Simulation summary

| formula | case | method | remark | maximum restoring force on the departing fragment [eV/Å] | Δz of the departing fragment at the maximum restoring force [Å] |
|---|---|---|---|---|---|
| free-OH-terminated a-SiO₂, reconstructed, then dosed with HF at 5.5 nm⁻² | recoil ejection of H from the surface, kick along the outward normal to the H atom and not to its ligands, which has 1 H-F bond to the surface or its ligands and lies 2.42 Å below the highest atom, 1.45 nm² cell at 0 K, one trajectory after a recoil of 6.378 eV, the departing fragment being the kicked atoms with any ligands that hung on them, less any that have broken away | r2SCAN molecular dynamics | a learned potential made the glass | 1.50 | 0.08 |